Calculated properties

Calculations on Al on C's site in 4H-SiC (P63mc) (on the quasi-cubic site of C, net spin 1 μB at charge +2 and 2 μB at charge +1, in a metastable form at charge +1) with DD-r2SCAN (remark: the same atoms are lower as another defect; the spin is unsure; such values missed their lab check) yield a FWHM at 0 K of the luminescence from electron capture by a centre of charge +2 of 0.36 eV.

Calculations on Te replacing O in bixbyite In$_{2}$O$_{3}$ (Ia$\bar{3}$) (net spin 0 μB at charge +2 and 1 μB at charge +1) with HISS (remark: one charge is never the lowest (negative U); the host also self-traps holes; such values missed their lab check) yield a full width at half maximum of the emission band at 0 K for hole capture at charge +1 of 0.50 eV.

Calculations on W on Ga's site in zinc-blende GaAs (F-43m) (net spin 2 μB at charge +1 and 1 μB at charge 0) with DD-r2SCAN (remark: the spin is unsure; such values missed their lab check) yield a FWHM at 0 K of the luminescence from electron capture by a centre of charge +1 of 0.09 eV and a full width at half maximum of the emission band at 0 K for hole capture at charge 0 of 0.09 eV.

Calculations on the As–vacancy complex (As$_\text{N}$–V$_\text{N}$) in gallium nitride GaN (net spin 0 μB at charge +3 and 1 μB at charge +2, in a metastable form at charge +2) with DFT (r2SCAN) (remark: one charge is never the lowest (negative U); one charge would lose its carrier to a band; such values missed their lab check) yield a FWHM at 0 K of the luminescence from electron capture by a centre of charge +3 of 0.38 eV.

Calculations on the Si–vacancy complex (Si$_\text{Al}$–V$_\text{Al}$) in aluminum nitride AlN (net spin 1 μB at charge -1 and 0 μB at charge -2, in a metastable form at charge -1) with HISS (remark: such values missed their lab check) yield a FWHM at 0 K of the luminescence from electron capture by a centre of charge -1 of 0.60 eV and a full width at half maximum of the emission band at 0 K for hole capture at charge -2 of 0.58 eV.

With hybrid DFT (HSE06), we obtain for the Sn–vacancy pair (Sn$_\text{C}$–V$_\text{C}$) in diamond (C) (net spin 1 μB at charge +1 and 2 μB at charge 0) (remark: such values missed their lab check) a FWHM at 0 K of the luminescence from electron capture by a centre of charge +1 of 0.18 eV and a full width at half maximum of the emission band at 0 K for hole capture at charge 0 of 0.17 eV.

Calculations on N replacing O in cubic Y$_{2}$O$_{3}$ (net spin 1 μB at charge +2 and 0 μB at charge +1) with HISS (remark: one charge is never the lowest (negative U); the spin is unsure; the host also self-traps holes; such values missed their lab check) yield a full width at half maximum of the emission band at 0 K for hole capture at charge +1 of 0.61 eV.

With DFT (r2SCAN), we obtain for the Ti–vacancy complex (Ti$_\text{Si}$–V$_\text{N}$) in β-Si$_{3}$N$_{4}$ (P6$_{3}$/m) (on the N site with 3 Si neighbours at a mean 1.74 Å, net spin 0 μB at charge -1 and 1 μB at charge -2, in a metastable form at charge -1) (remark: such values missed their lab check) a FWHM at 0 K of the luminescence from electron capture by a centre of charge -1 of 0.52 eV and a full width at half maximum of the emission band at 0 K for hole capture at charge -2 of 0.53 eV.

With DD-r2SCAN, we obtain for the vacancy–H complex (V$_\text{In}$–H$_\text{i}$) in indium gallium zinc oxide InGaZnO$_{4}$ (P2/m) (with its cations ordered, on the In site with 6 O neighbours at a mean 2.19 Å, net spin 1 μB at charge -1 and 0 μB at charge -2) (remark: such values missed their lab check) a FWHM at 0 K of the luminescence from electron capture by a centre of charge -1 of 0.52 eV and a full width at half maximum of the emission band at 0 K for hole capture at charge -2 of 0.48 eV.

With HISS, we obtain for Al on Si's site next to As on Si's site in α-quartz SiO2 (P3221) (net spin 1 μB at charge -1 and 0 μB at charge -2) (remark: one charge is never the lowest (negative U); the pair isn't bound at some charges; such values missed their lab check) a full width at half maximum of the emission band at 0 K for hole capture at charge -2 of 0.69 eV.

Calculations on Mn replacing Al in alpha-Al$_{2}$O$_{3}$ (R$\bar{3}$c) (net spin 4 μB at charge 0 and 5 μB at charge -1) with hybrid DFT (HSE06) (remark: such values missed their lab check) yield a FWHM at 0 K of the luminescence from electron capture by a centre of charge 0 of 0.80 eV.

With HISS, we obtain for Pd replacing Ga in CuAu-type In$_{0.5}$Ga$_{0.5}$As (net spin 0 μB at charge +1 and 1 μB at charge 0) (remark: such values missed their lab check) a FWHM at 0 K of the luminescence from electron capture by a centre of charge +1 of 0.09 eV.

With DD-r2SCAN, we obtain for Rh on Mg's site in MgO (Fm-3m) (net spin 1 μB at charge 0 and 2 μB at charge -1) (remark: such values missed their lab check) a FWHM at 0 K of the luminescence from electron capture by a centre of charge 0 of 0.85 eV.

With DD-r2SCAN, we obtain for Ir replacing Ti in rutile TiO$_{2}$ (P4$_{2}$/mnm) (net spin 2 μB at charge +1 and 1 μB at charge 0) (remark: depends on the cell's size; such values missed their lab check) a FWHM at 0 K of the luminescence from electron capture by a centre of charge +1 of 0.44 eV.

Calculations on the Ag–vacancy complex (Ag$_\text{Zn}$–V$_\text{Zn}$) in zinc oxide ZnO (net spin 1 μB at charge 0 and 0 μB at charge -1) with DFT (r2SCAN) (remark: depends on the cell's size; such values missed their lab check) yield a FWHM at 0 K of the luminescence from electron capture by a centre of charge 0 of 0.29 eV.

With DD-r2SCAN, we obtain for Sc on Hf's site next to interstitial Cu in monoclinic HfO2 (P21/c) (net spin 0 μB at charge 0 and 1 μB at charge -1, in a metastable form at charge 0) (remark: one charge is never the lowest (negative U); the host also self-traps holes; such values missed their lab check) a full width at half maximum of the emission band at 0 K for hole capture at charge -1 of 0.55 eV.

Calculations on the Ta–H complex (Ta$_\text{Hf}$–H$_\text{i}$) in ordered Hf$_{0.5}$Zr$_{0.5}$O$_{2}$ (Pc) (net spin 1 μB at charge -1 and 0 μB at charge -2, in a metastable form at charge -1) with hybrid DFT (HSE06) (remark: a lower electronic state was found; the host also self-traps holes; such values missed their lab check) yield a full width at half maximum of the emission band at 0 K for hole capture at charge -2 of 0.47 eV.

With DD-r2SCAN, we obtain for Cl replacing O in copper oxide Cu$_{2}$O (Pn$\bar{3}$m) (net spin 1 μB at charge 0 and 0 μB at charge -1, in a metastable form at charge 0) (remark: it has rearranged away from the named sites; one charge is never the lowest (negative U); such values missed their lab check) a FWHM at 0 K of the luminescence from electron capture by a centre of charge 0 of 0.13 eV and a full width at half maximum of the emission band at 0 K for hole capture at charge -1 of 0.13 eV.

Calculations on the Zr–vacancy complex (Zr$_\text{Ga}$–V$_\text{Ga}$) in beta-Ga$_{2}$O$_{3}$ (C2/m) (on the Ga site with 4 O neighbours at a mean 1.84 Å and the Ga site with 4 O neighbours at a mean 1.84 Å, net spin 1 μB at charge -1 and 0 μB at charge -2, in a metastable form at charge -1) with DD-r2SCAN (remark: it has rearranged away from the named sites; one charge is never the lowest (negative U); the host also self-traps holes; such values missed their lab check) yield a full width at half maximum of the emission band at 0 K for hole capture at charge -2 of 0.56 eV.

With hybrid DFT (HSE06), we obtain for Cu replacing Hf in hafnon (HfSiO$_{4}$) (net spin 3 μB at charge 0 and 2 μB at charge -1) (remark: the same atoms are lower as another defect; the spin is unsure; such values missed their lab check) a FWHM at 0 K of the luminescence from electron capture by a centre of charge 0 of 0.61 eV.

With HISS, we obtain for Pt replacing Zr in monoclinic ZrO$_{2}$ (P2$_{1}$/c) (net spin 2 μB at charge +2 and 1 μB at charge +1) (remark: the same atoms are lower as another defect; such values missed their lab check) a FWHM at 0 K of the luminescence from electron capture by a centre of charge +2 of 0.55 eV.

With DD-r2SCAN, we obtain for Zn on Si's site next to Zn on Si's site in diamond cubic Si (Fd-3m) (net spin 2 μB at charge 0 and 1 μB at charge -1) (remark: the spin is unsure; such values missed their lab check) a FWHM at 0 K of the luminescence from electron capture by a centre of charge 0 of 0.07 eV and a full width at half maximum of the emission band at 0 K for hole capture at charge -1 of 0.08 eV.

Calculations on a vacancy on the Be sublattice in bromellite (BeO) (net spin 1 μB at charge -1 and 0 μB at charge -2) with DFT (r2SCAN) (remark: such values missed their lab check) yield a FWHM at 0 K of the luminescence from electron capture by a centre of charge -1 of 0.68 eV.

With hybrid DFT (HSE06), we obtain for Pt replacing Ga in gallium phosphide GaP (net spin 0 μB at charge -1 and 1 μB at charge -2) (remark: the spin is unsure; a lower electronic state was found; such values missed their lab check) a FWHM at 0 K of the luminescence from electron capture by a centre of charge -1 of 0.13 eV.

Calculations on the S–Sn complex (S$_\text{Ge}$–Sn$_\text{Ge}$) in Ge (net spin 0 μB at charge +2 and 1 μB at charge +1) with DD-r2SCAN (remark: such values missed their lab check) yield a FWHM at 0 K of the luminescence from electron capture by a centre of charge +2 of 0.05 eV and a full width at half maximum of the emission band at 0 K for hole capture at charge +1 of 0.06 eV.

Calculations on Ni replacing Sn in rutile SnO$_{2}$ (P4$_{2}$/mnm) (net spin 3 μB at charge -1 and 2 μB at charge -2) with hybrid DFT (HSE06) (remark: the spin is unsure; such values missed their lab check) yield a full width at half maximum of the emission band at 0 K for hole capture at charge -2 of 0.51 eV.

Calculations on Ni replacing B in zincblende BN (net spin 3 μB at charge 0 and 2 μB at charge -1) with hybrid DFT (HSE06) (remark: such values missed their lab check) yield a FWHM at 0 K of the luminescence from electron capture by a centre of charge 0 of 0.52 eV and a full width at half maximum of the emission band at 0 K for hole capture at charge -1 of 0.50 eV.

With HISS, we obtain for a vacancy on the As sublattice in zincblende BAs (net spin 1 μB at charge 0 and 0 μB at charge -1) (remark: the same atoms are lower as another defect; the spin is unsure; may be a broken-symmetry spin state; such values missed their lab check) a FWHM at 0 K of the luminescence from electron capture by a centre of charge 0 of 0.12 eV and a full width at half maximum of the emission band at 0 K for hole capture at charge -1 of 0.11 eV.

With DD-r2SCAN, we obtain for C on O's site in hexagonal La2O3 (P-3m1) (net spin 0 μB at charge +4 and 1 μB at charge +3, in a metastable form at charge +4) (remark: one charge is never the lowest (negative U); the host also self-traps holes; such values missed their lab check) a full width at half maximum of the emission band at 0 K for hole capture at charge +3 of 0.52 eV.

Calculations on a vacancy on the O sublattice in zircon (ZrSiO$_{4}$) (net spin 1 μB at charge +1 and 0 μB at charge 0) with hybrid DFT (HSE06) (remark: one charge is never the lowest (negative U); such values missed their lab check) yield a FWHM at 0 K of the luminescence from electron capture by a centre of charge +1 of 0.60 eV and a full width at half maximum of the emission band at 0 K for hole capture at charge 0 of 0.62 eV.